IrCd2Na3O6 (C2/m, #12) / r2SCAN / elastic tensor component C46 -3.0 GPa
FeCa2O4 (Pbam, #55) / HSE06 / theoretical energy gap 0.91 eV
Nb4BiSe8 (Imm2, #44) / r2SCAN / average QTAIM atomic volume of Bi 27.3 Å3 / average QTAIM atomic volume of Nb 14.8 Å3 / average QTAIM atomic volume of Se 28.2 Å3
WCsCl6 (R-3, #148) / HSE06 / maximum absolute site-projected moment within W spheres 0.60 μ_B
boralsilite (Al16Si2B6O37) / r2SCAN shifted to the HSE06 gap / long-wavelength refractive index 1.60 / ion-clamped dielectric constant 2.55 / refractive index n (λ = 589 nm) 1.61 / birefringence in the long-wavelength limit 0.018 / optical anisotropy Δn (589 nm) 0.019 / Abbe number (ν_d) 89
Ba2SrPt2 (P4/mbm) / r2SCAN / reflectance dip wavelength 610 nm / dip reflectivity R_dip 34 %
Ni3MoCa2P4 (P-4m2, #115) / r2SCAN / V/N 15.0 Å³/atom
Co9Sc2Ca (R-3m, #166) / r2SCAN+SOC / magnetic anisotropy constant K 3.06 MJ/m³ / magnetic anisotropy energy (MAE) 0.35 meV per magnetic atom / magnetic anisotropy field H_K 8.3 T / κ (magnetic hardness) 2.12 / theoretical (BH)_max 170 kJ/m³ / spin magnetization 0.93 T
Rh4ZrCa3 (P4/mmm, #123) / r2SCAN / Ca 3d projected DOS at the Fermi level (states/eV per Ca atom) 0.16 / Zr 4d projected DOS at the Fermi level (states/eV per Zr atom) 0.34 / Rh 4d projected DOS at the Fermi level (states/eV per Rh atom) 0.35
Ba3P2O (Pbam) / r2SCAN+rVV10 / E_f -1.81 eV/atom
BaZr3N4 (P63/mmc) / r2SCAN / absorption cross section per unit volume of a small sphere in water from 400 to 700 nm 28 μm²/μm³ / absorption cross section per unit volume of a small sphere in water from 700 to 1350 nm 9.7 μm²/μm³
C6H12O2 (P-1, #2) / HSE06 / theoretical energy gap 7.12 eV
AlMgBa2Te5 (Cmc21, #36) / r2SCAN+rVV10 / ρλ along the worst axis 129 ×10⁻¹⁶ Ω m²
Ga3Cu2Ca (P6/mmm, #191) / r2SCAN (remark: metallic, and in good metals electrons carry most of the heat) / Wiedemann–Franz estimate of κ_e at T = 300 K 69 W/(m·K) / ratio of bulk to shear moduli (K/G) 1.53 / longitudinal speed of sound 5.08 km s⁻¹ / shear sound velocity 3.00 km s⁻¹ / average speed of sound 3.33 km s⁻¹ / Debye characteristic temperature 389 K / κ_min 0.95 W/(m·K)
InCuNiSr (R3m, #160) / r2SCAN / shear modulus μ 24.8 GPa / E-modulus 65.0 GPa / transverse contraction ratio 0.31 / calculated density 6.02 g/cm^3 / B 53.4 GPa / universal anisotropy index A^U 1.7
Ra2YB2O6Cl (P21/m, #11) / r2SCAN / average partial charge on radium by Bader partitioning 1.66 e / average partial charge on yttrium by Bader partitioning 2.31 e / average partial charge on boron by Bader partitioning 2.39 e / average partial charge on oxygen by Bader partitioning -1.60 e / average partial charge on chlorine by Bader partitioning -0.84 e